First-principles data

* amorphous HfO2 with 6.7 OH per nm² on which Ru(chd)(CO)3 has adsorbed as Ru(chd)(CO)2* with release of CO, reaction Ru(chd)(CO)2* + H2 → RuH(CO)2(chd·H)* (and then RuC8H10O2 leaves to the gas), lateral cell area 1.19 nm², under 10 Pa of gas: transition-state theory on HSE06-D3(BJ)//r²SCAN+rVV10 (remark: not checked against measurements; a higher saddle may lie on the way; a lower path may exist; an upper limit; one patch of a glass that a learned potential made) log10 of the net rate per site in s⁻¹ at 150 °C, ignoring competing reactions -4.9, log10 of the net rate per site in s⁻¹ at 250 °C, ignoring competing reactions -3.2, log10 of the net rate per site in s⁻¹ at 350 °C, ignoring competing reactions -2.1, log10 of the net rate per site in s⁻¹ at 450 °C, ignoring competing reactions -1.2